Simulation summary

* InYScAl [F-43m]: WC computed band gap 0.00 eV
* monoclinic GaAlO3 [P21/m], on the lattice of ScAlO3: r2SCAN meta-GGA lowest optical phonon at the zone centre (negative if imaginary) 99.71 cm⁻¹
* Sc2SnTe4 [Cmmm]: DFT (PBEsol) density of states within about 0.2 eV of the Fermi level 0.426 states/eV per atom, shear modulus (Hill average) 25.78 GPa, Young's modulus (Hill average) 65.38 GPa, Poisson's ratio (Hill average) 0.268, longitudinal speed of sound in a polycrystal 3.682 km/s, transverse speed of sound in a polycrystal 2.072 km/s
* orthorhombic LiGaSeS [I212121]: HSE06 hybrid DFT highest zone-centre vibration of the computed cell 354.6 cm⁻¹, energy of mixing from LiGaS2 and LiGaSe2 in the I-42d structure 5.416 meV/atom, hole mass (harmonic mean over directions) 0.575 m_e
* cubic ordered Mg0.75Hg0.25Te [P-43m], at 2 GPa: DFT (PBEsol) volume 32.0 Å³/atom
* tetragonal Nb3CuAg [I4mm]: AM05 (remark: doubtful: it includes the strain energy of another functional's geometry) energy of mixing from Nb3Cu2 and Nb3Ag2 in the I4/mmm structure 8.001 meV/atom
* tetragonal MgAu2S4 [I41/a]: HSE06 hybrid DFT computed band gap 1.45 eV
* tetragonal HfSn3O8 [I-42m]: r2SCAN meta-GGA (remark: doubtful: the cell and its end members may not have kept one structure) energy of mixing from HfO2 and SnO2 in the P42/nmc structure -10.55 meV/atom
* M'-type LuTaO4, -2.4% biaxial strain in the (100) plane: DFT (PBEsol) energy relative to the unstrained cell 12.35 meV/atom, mean in-plane stress, positive in tension -7.281 GPa
* tetragonal RhAg2 [I4/mmm]: r2SCAN meta-GGA energy of formation 0.20 eV/atom
* monoclinic SrGaTaS5 [C2/c]: DFT-LDA (remark: doubtful: it includes the strain energy of another functional's geometry) energy of formation -1.30 eV/atom
* orthorhombic Sr3PdAs4 [Immm], -1.2% biaxial strain in the (001) plane: MACE-MPA-0 (machine-learned potential) (remark: without LO-TO splitting) top optical phonon 212 cm-1
* tetragonal SrPt2ZnCd [I-4m2], on the lattice of SrPt2ZnIn: optPBE-vdW density of states within about 0.2 eV of the Fermi level 0.391 states/eV per atom
* rhombohedral Y2InC [R-3m]: SevenNet-l3i5 (machine-learned potential) energy of formation -0.51 eV/atom
* monoclinic PbGe2Te3 [Cm], +1% biaxial strain in the (001) plane: r2SCAN meta-GGA (remark: doubtful) mean electronic relative permittivity 21.34, long-wavelength refractive index (mean over directions) 4.620
* cubic Ba3ZnO [Pm-3m], on the lattice of Ca3ZnO: r2SCAN meta-GGA mean distance to the nearest neighbour 2.601 Å, mean distance from the Ba site to its 2 nearest neighbours 2.402 Å